B2GP-PLYP-D3(BJ)//ωB97X-D3(BJ) run on gas-phase bond fission of CH3Cl yielding CH2Cl + H (remark: not checked against measurements) finished: BDE(0 K) = 4.12 eV